HSEsol gives ReCoB2 (No. 38) a computed electronic band gap of 0.00 eV.
PBEsol predicts that KInCl4 (No. 88) (remark: doubtful) has a directionally averaged hole effective mass (harmonic mean) of 2.604 m0.
r2SCAN gives tetragonal zirconia a computed Eg (direct) of 4.680 eV. Experiment gives ZrO2 (tetragonal, P42/nmc) a smallest direct gap of 5.87 eV (film, nanostructure, 5 nm layers in Al2O3 nanolaminate, Al2O3 absorption subtracted, optical transmission and reflection).
PET-OMAD-S+D3(BJ) (machine-learned potential) predicts that NaCaAlH6 (No. 216) has a ΔEf of -0.35 eV atom⁻¹.
PET-MAD-S 1.6+D3(BJ) (machine-learned potential) gives SbInF6 (No. 148) a ΔEf of -2.58 eV atom⁻¹.
HSEsol predicts that HfTaInAl (No. 99) (remark: doubtful) has a mean magnitude of the group velocity on the Fermi surface of 5.274 10⁵ m/s.
evGW0@r2SCAN predicts that InAlSb2 (No. 156) has a computed electronic band gap of 1.24 eV.
PBEsol gives LiCa2PSe (No. 123) a lowest ω_opt(Γ) (< 0 if imaginary) of -83.09 cm-1.
r2SCAN gives pyrite-type nickel disulfide (No. 205) a mean density of states in a window of roughly ±0.4 eV centred on EF of 0.721 states/eV per atom, a Hill shear modulus of 40.51 GPa, an E_Hill of 108.5 GPa, an elastic stiffness c11 of 140.9 GPa, an elastic stiffness c12 of 97.99 GPa and an elastic stiffness c44 of 61.87 GPa.
HISS gives Ca5MgLa4 (No. 10) a computed electronic band gap of 0.00 eV.
PET-OMAD-S (machine-learned potential) gives Ga5AlAs4Bi2 (No. 156) (remark: without LO-TO splitting) a highest phonon wavenumber at q = 0 (without LO–TO splitting) of 320 cm-1.
r2SCAN gives LiNO2 (No. 38) an atomic volume of 12.1 A^3/atom.
r2SCAN predicts that SrMg2Cu (No. 160) (same cell size and shape as SrMg2Pt) has a mean density of states in a window of roughly ±0.2 eV centred on EF of 0.627 states/eV per atom, a mean magnitude of the group velocity on the Fermi surface of 5.738 10⁵ m/s, an orientationally averaged unscreened plasma frequency of 5.264 eV, a bare in-plane plasma frequency ωp,ab of 5.910 eV, a c-axis unscreened plasma energy of 3.645 eV and a direction-averaged ρλ of 12.74 10⁻¹⁶ Ω m².
PBEsol predicts that VPdGa (No. 189) has a mean density of states in a window of roughly ±0.2 eV centred on EF of 1.005 states/eV per atom, a spin polarization near EF of 6.65 %, a Hill shear modulus of 59.01 GPa, an E_Hill of 159.6 GPa, an elastic stiffness c11 of 275.6 GPa and an elastic stiffness c12 of 172.0 GPa.
r2SCAN predicts that TiVGe (No. 129) has an atomic volume of 15.0 A^3/atom.
PET-OMat-S (machine-learned potential) gives MgPbAsP (No. 24) an atomic volume of 28.6 A^3/atom.